compound  space group  system  theory  WF [eV]
Mn2FeOs  P4/mmm  (212) surface  r2SCAN  4.36
Mn3IrAl  P212121  (120) surface  r2SCAN  4.07